Calculated properties

LAK run on AuAg3Sn4 (#10), in the AuCu3Sn4 lattice finished: N(E) within ~0.2 eV of EF = 0.256 states/eV per atom
rev-vdW-DF2 run on TaWO4 (P-6m2) finished: N(E) within ~0.2 eV of EF = 0.491 states/eV per atom
PBE+D3(BJ) run on MoVS3Te (#156) (remark: doubtful: the average over energy may be far from the value at the Fermi level itself, and can even change the other way) finished: N(E) within ~0.2 eV of EF = 0.414 states/eV per atom, spin polarisation of the electronic states near the Fermi level = -48.64 %
WC run on tetragonal WSi2 (#139), -1.5% (100) biaxial strain finished: N(E) within ~0.2 eV of EF = 0.085 states/eV per atom
DFT-PBE run on TiPtCuAl3 (#38), at p = 6 GPa finished: N(E) within ~0.2 eV of EF = 0.447 states/eV per atom
DFT (LDA) run on Na6CSe (#187) finished: N(E) within ~0.2 eV of EF = 0.218 states/eV per atom
DFT-PBE run on CrN (P-6m2), -1.2% biaxial strain in the (11-20) plane finished: N(E) within ~0.2 eV of EF = 0.711 states/eV per atom, average vF = 3.309 10⁵ m/s, elastic strain energy = 7.007 meV/atom, half-trace of the in-plane stress tensor (compression negative) = -10.97 GPa
DFT (LDA) run on CoCu2Al (#10) finished: N(E) within ~0.2 eV of EF = 0.582 states/eV per atom, average vF = 3.727 10⁵ m/s
DFT-r2SCAN run on ScNbH2 (#47), +2.4% axial strain along [100] at fixed cross-section finished: N(E) within ~0.2 eV of EF = 0.393 states/eV per atom, elastic strain energy = 4.805 meV/atom, tension-positive uniaxial stress = 5.593 GPa
LAK run on Pd4GeSi3 (#6) finished: N(E) within ~0.2 eV of EF = 0.221 states/eV per atom
DFT-PBEsol run on HfN (#194), atoms initially in the NiAs-type arrangement finished: N(E) within ~0.2 eV of EF = 0.364 states/eV per atom, average vF = 5.557 10⁵ m/s, ΔE relative to P63/mmc = 346.6 meV/atom
DFT-PBEsol run on infinite-layer CaCoO2 (#123), +2% axial strain along [100] at fixed cross-section finished: N(E) within ~0.2 eV of EF = 0.734 states/eV per atom, average vF = 2.832 10⁵ m/s, spin polarisation of the electronic states near the Fermi level = -76.61 %, largest single-site spin moment (m_max) = 1.839 μB, elastic strain energy = 3.719 meV/atom, tension-positive uniaxial stress = 5.036 GPa
PBE+D3(BJ) run on AuBiAsBr (#160), -0.8% uniaxial deformation along [1-100] finished: N(E) within ~0.2 eV of EF = 0.141 states/eV per atom, elastic strain energy = 0.257 meV/atom, tension-positive uniaxial stress = -0.312 GPa
DFT-PBE run on TiTa (#65), -1.5% uniaxial deformation along [100] finished: N(E) within ~0.2 eV of EF = 1.679 states/eV per atom, average vF = 3.667 10⁵ m/s
LAK run on Co3NiCu3In (#187) finished: N(E) within ~0.2 eV of EF = 0.704 states/eV per atom, spin polarisation of the electronic states near the Fermi level = -63.59 %, largest single-site spin moment (m_max) = 1.938 μB
MS2 run on Sc2GaP3 (#187) finished: N(E) within ~0.2 eV of EF = 0.204 states/eV per atom
r2SCAN+rVV10 run on Ca2MoFeSi2 (#115), at p = 6 GPa finished: N(E) within ~0.2 eV of EF = 0.489 states/eV per atom, spin polarisation of the electronic states near the Fermi level = 47.78 %, largest single-site spin moment (m_max) = 2.528 μB
DFT (LDA) run on D019 V3Sn (P63/mmc), at 4 GPa finished: N(E) within ~0.2 eV of EF = 1.308 states/eV per atom
DFT-PBE run on Hf2Ti3N5 (#166), -1.5% axial strain along [0001] at fixed cross-section finished: N(E) within ~0.2 eV of EF = 0.395 states/eV per atom, elastic strain energy = 3.483 meV/atom, tension-positive uniaxial stress = -7.001 GPa
PBE+D3(BJ) run on CuO2 (#63) finished: N(E) within ~0.2 eV of EF = 0.969 states/eV per atom
DFT-PBEsol run on Mn2Te3 (R-3) finished: N(E) within ~0.2 eV of EF = 0.753 states/eV per atom, largest single-site spin moment (m_max) = 2.522 μB
DFT-PBE run on hexagonal Co3N finished: N(E) within ~0.2 eV of EF = 1.213 states/eV per atom, spin polarisation of the electronic states near the Fermi level = -52.89 %, largest single-site spin moment (m_max) = 1.012 μB
vdW-DF-C09 run on VMoS5 (I4mm) finished: N(E) within ~0.2 eV of EF = 0.648 states/eV per atom
DFT-PBEsol run on AgIn (#166) finished: N(E) within ~0.2 eV of EF = 0.377 states/eV per atom